Computed values

A Ga atom (bonded to 4 O at 1.82 to 1.90 Å) (the lower in coupling of 2 such) in amorphous In-Ga-O with In:Ga = 1:5 (non-defective cell, melt-quench realization 7) was studied in LAK on r²SCAN geometries (remark: such values missed their lab check; a learned potential made the glass), where its C_Q (e²qQ/h) of ⁷¹Ga equals 21.8 MHz.
Within HSE06 on r²SCAN geometries, a Ga atom (bonded to 5 O; 3.79 Å from the defect) at interstitial H (charge -1; as a hydroxyl; nearest metals Ga at 2.4 Å, Ga at 2.5 Å, Zn at 2.8 Å, Ga at 2.9 Å and Ga at 3.0 Å) in amorphous Ga-Zn-O with Ga:Zn = 5:1 (remark: such values missed their lab check; a learned potential made the glass; metals trap two of the electrons; includes a lasting rearrangement of the glass) is found to have a C_Q (e²qQ/h) of ⁷¹Ga of 19.1 MHz.
A Ga atom (bonded to 5 O; 3.81 Å from the defect) at interstitial H (charge -1; as H on metal; nearest metals In at 1.7 Å, Zn at 2.7 Å, Zn at 2.9 Å, Ga at 3.3 Å and Ga at 3.8 Å) in amorphous In-Ga-Zn oxide (In:Ga:Zn = 2:3:1) was studied in DFT-r2SCAN (remark: such values missed their lab check; a learned potential made the glass; usually not the lowest form at this charge; includes a lasting rearrangement of the glass), where its C_Q (e²qQ/h) of ⁷¹Ga equals 6.9 MHz and its electric-field-gradient (EFG) asymmetry η equals 0.86.
Within LAK on r²SCAN geometries, a Ga atom (bonded to 5 O at 1.86 to 2.18 Å) in amorphous In-Ga oxide (In:Ga = 2:1) (defect-free, quenched sample 3) (remark: such values missed their lab check; a learned potential made the glass) is found to have a C_Q (e²qQ/h) of ⁷¹Ga of 15.5 MHz.
A Ga atom (bonded to 4 O at 1.82 to 1.88 Å) (the higher in coupling of 2 such) in amorphous In-Ga-Zn-O (In:Ga:Zn = 1:4:1) (non-defective cell, melt-quench realization 7) was studied in r²SCAN with semicore states (remark: such values missed their lab check; a learned potential made the glass), where its C_Q (e²qQ/h) of ⁷¹Ga equals 18.8 MHz.
Within LAK on r²SCAN geometries, a Ga atom (bonded to 5 O at 1.87 to 2.01 Å) in amorphous In-Ga-Zn-O (In:Ga:Zn = 1:2:1) (non-defective cell, melt-quench realization 7) (remark: such values missed their lab check; a learned potential made the glass) is found to have a C_Q (e²qQ/h) of ⁷¹Ga of -23.8 MHz.
A Ga atom (bonded to 6 O; 2.43 Å from the defect) at interstitial H (charge +1; as a hydroxyl; nearest metals Ga at 2.4 Å, Ga at 2.4 Å, Ga at 2.5 Å, Ga at 2.5 Å and Ga at 2.6 Å) in amorphous-phase Ga2O3 was studied in HSE06 on r²SCAN geometries (remark: such values missed their lab check; a learned potential made the glass), where its C_Q (e²qQ/h) of ⁷¹Ga equals -18.9 MHz.
A Ga atom (neighbours O at 1.82, 1.84, 1.85 and 1.87 Å; nearest metal Ga at 3.01 Å; 2.05 Å from the defect) at an O vacancy (charge +2; the missing O was bonded to 1 In and 2 Ga; nearest metals Ga at 2.0 Å, Ga at 2.1 Å, In at 2.2 Å, Ga at 3.3 Å and Ga at 3.5 Å) in amorphous In-Ga-O with In:Ga = 1:2 was studied in LAK on r²SCAN geometries (remark: such values missed their lab check; a learned potential made the glass), where its C_Q (e²qQ/h) of ⁷¹Ga equals 15.8 MHz and its electric-field-gradient (EFG) asymmetry η equals 0.43.
Within HSE06 on r²SCAN geometries, a Ga atom (neighbours O at 1.79, 1.82 and 1.86 Å; H at 1.68 Å; nearest metal Zn at 3.17 Å; 1.68 Å from the defect) at an O vacancy holding one H (charge +1; as H on metal; the missing O was bonded to 1 Ga and 2 Zn; nearest metals Ga at 1.8 Å, Zn at 1.9 Å, Zn at 2.4 Å, Zn at 3.3 Å and Zn at 3.4 Å) in amorphous Ga-Zn-O with Ga:Zn = 1:2 (remark: such values missed their lab check; a learned potential made the glass) is found to have a C_Q (e²qQ/h) of ⁷¹Ga of -12.3 MHz and an electric-field-gradient (EFG) asymmetry η of 0.89.
A Ga atom (bonded to 4 O; 3.36 Å from the defect) at an O vacancy holding two H (charge 0; as two H on metals; the missing O was bonded to 2 Ga and 1 Zn; nearest metals Ga at 2.0 Å, Zn at 2.0 Å, Ga at 2.3 Å, Ga at 3.2 Å and Ga at 3.2 Å) in amorphous Ga-Zn-O with Ga:Zn = 2:1 was studied in HSE06 on r²SCAN geometries (remark: such values missed their lab check; a learned potential made the glass), where its C_Q (e²qQ/h) of ⁷¹Ga equals -20.5 MHz.
A Ga atom (neighbours O at 1.82, 1.82 and 1.87 Å; H at 1.66 Å; nearest metal Ga at 3.05 Å; 1.66 Å from the defect) at an O vacancy holding one H (charge +1; as H on metal; the missing O was bonded to 2 Ga and 1 Zn; nearest metals Ga at 1.8 Å, Zn at 2.0 Å, Ga at 2.8 Å, Ga at 3.5 Å and Ga at 3.6 Å) in amorphous Ga-Zn-O with Ga:Zn = 1:1 was studied in LAK on r²SCAN geometries (remark: such values missed their lab check; a learned potential made the glass), where its C_Q (e²qQ/h) of ⁷¹Ga equals -12.0 MHz and its electric-field-gradient (EFG) asymmetry η equals 0.44.
A Ga atom (neighbours O at 1.83, 1.88 and 1.89 Å; H at 1.64 Å; nearest metal In at 3.08 Å; 1.64 Å from the defect) at an O vacancy holding two H (charge +2; as one H on metal and a hydroxyl; the missing O was bonded to 2 In and 2 Ga; nearest metals Ga at 1.7 Å, In at 2.3 Å, In at 2.4 Å, Ga at 2.6 Å and In at 3.5 Å) in amorphous In-Ga-Zn oxide (In:Ga:Zn = 3:2:1) was studied in LAK on r²SCAN geometries (remark: such values missed their lab check; a learned potential made the glass), where its C_Q (e²qQ/h) of ⁷¹Ga equals -18.0 MHz and its electric-field-gradient (EFG) asymmetry η equals 0.61.